Calculated properties

With r2SCAN, we obtain for wurtzite AlN with Zn on 16.7% of the cation sites and Si on 16.7% of the cation sites ((0001) film at -1% biaxial strain, one quasi-random Al32Zn8Si8N48 cell) (remark: the same calculation in r2SCAN+rVV10 missed its lab check) an electromechanical coupling kt² of 2.7 %.

Calculations on wurtzite AlN co-doped with Zn on 2.08% of cation sites and O on 2.08% of anion sites (zero external stress, random alloy modelled by one Al47ZnN47O SQS) with r2SCAN+rVV10 (remark: this method missed its lab check) yield an electromechanical coupling kt² of 6.8 %.